Simulation summary

La3PTe2 (C2/m, #12) by r2SCAN+rVV10 → N(EF) including spin-orbit coupling 0.47 per eV per atom
Ni2Pt (C2/m) by r2SCAN meta-GGA → N(EF) including spin-orbit coupling 1.22 per eV per atom, spin-orbit-corrected cohesive energy E_coh 4.85 eV/atom
SrPdAgSn2 (I-4m2) by r2SCAN meta-GGA → N(EF) including spin-orbit coupling 0.44 per eV per atom
Pd8Bi4S (Pmm2, #25) by r2SCAN meta-GGA → N(EF) including spin-orbit coupling 0.52 per eV per atom
TaRhIr (P63/mmc, #194) by r2SCAN meta-GGA → N(EF) including spin-orbit coupling 0.62 per eV per atom, spin-orbit-corrected cohesive energy E_coh 6.99 eV/atom
IrTeSe2 (P1, #1) by r2SCAN meta-GGA → N(EF) including spin-orbit coupling 0.04 per eV per atom
Sr2Ir3CuAs4 (P-4m2, #115) by r2SCAN meta-GGA → N(EF) including spin-orbit coupling 0.52 per eV per atom
Y2Pd12Sn7 (P-3, #147) by r2SCAN meta-GGA → N(EF) including spin-orbit coupling 0.32 per eV per atom
Pt5Sn (R32) by r2SCAN meta-GGA → N(EF) including spin-orbit coupling 0.68 per eV per atom
LaRh3Bi (Imma) by r2SCAN meta-GGA → N(EF) including spin-orbit coupling 0.46 per eV per atom
fcc Pa by r2SCAN meta-GGA → N(EF) including spin-orbit coupling 1.54 per eV per atom
Sr2Pd3AuGa4 (P-4m2, #115) by r2SCAN meta-GGA → N(EF) including spin-orbit coupling 0.48 per eV per atom
ZrTaAlC (P63mc, #186) by r2SCAN meta-GGA → N(EF) including spin-orbit coupling 0.32 per eV per atom, spin-orbit-corrected cohesive energy E_coh 6.76 eV/atom
PuMg2Sb2 (P-3m1) by r2SCAN+rVV10 → N(EF) including spin-orbit coupling 0.46 per eV per atom
Hf2TiNi3PdAs4 (Pm) by r2SCAN meta-GGA → N(EF) including spin-orbit coupling 0.12 per eV per atom
Ag4Au3 (C2/m, #12) by r2SCAN meta-GGA → N(EF) including spin-orbit coupling 0.25 per eV per atom